Calculations on Au_i in amorphous W2N (relaxed from the largest voids, mean over sites) with r2SCAN (remark: not checked against measurements; a learned potential made the glass; the glass settled further at some sites) yield a solution energy with respect to elemental bulk Au of 0.33 eV.
Calculations on FeB-type YPt in Pnma (r2SCAN structure, axes b < c < a) with r²SCAN + Boltzmann transport with a constant mean free path (remark: not checked against measurements) yield an orbital magnetoresistance with the field perpendicular to the current (three-axis average, field × mean free path = 100 T nm) of 1.8 %, an orbital magnetoresistance with the field perpendicular to the current (three-axis average, field × mean free path = 1000 T nm) of 53 %, an orbital Δρ_∥/ρ_0 averaged over three axes at Bℓ = 100 T·nm of 1.1 % and an orbital Δρ_∥/ρ_0 averaged over three axes at Bℓ = 1000 T·nm of 22 %.
Calculations on SiH2I2 adsorbed on Si-terminated PtSi(011) (axes b < a < c) precovered with 3.8 CH2CHCH2 per nm² (1.58 nm² cell) with rev-vdW-DF2 (remark: this method missed its lab check on clean surfaces) yield a chemisorption or physisorption energy (negative if bound) of -0.52 eV.
With ωB97M-V//ωB97X-D3(BJ), we obtain for the gas-phase dissociative electron attachment e⁻ + GaF2Br → GaF2 + Br⁻ (remark: not checked against measurements) a thermodynamic threshold (T = 0 K) of 0.23 eV.